Calculated properties

clean stepped Si(001)-2×1 with rebonded SB steps, reaction GeCl2(g) → GeCl2* (addition to dangling bonds; the Ge atom bridges the two sites) at two neighbouring rebonded atoms at a step's foot (bare Si and bare Si), 4.73 nm² surface cell by r2SCAN+rVV10 (remark: this method missed its lab check on barriers; no saddle was found; the steps were kept buckled, though a level form with spins is lower in some methods) → Ea from the start of the path 0.00 eV
a-SiO₂ surface, F surface density 4.1 nm⁻², etch step (*O)2SiF2 + Cl(g) → (*O)SiClF2 + *O• (Cl• breaking the Si-O back bond, from the Si side; once the site has reacted with 1 HF), one Si at the site coordinated before the step to F at 1.56 and 1.57 Å and O at 1.60 and 1.60 Å, 1.45 nm² simulation cell by rev-vdW-DF2//r2SCAN+rVV10 (remark: r2SCAN+rVV10 missed its lab check on barriers; one patch of a glass that a learned potential made; one site of one small amorphous model; semilocal DFT tends to lower or remove radicals' barriers; the surface is metastable, as it has a lower form) → activation energy from the adsorbed state 1.11 eV, Eb,rev -0.03 eV, overall activation energy, taken as the largest climb from any state to a later one 1.14 eV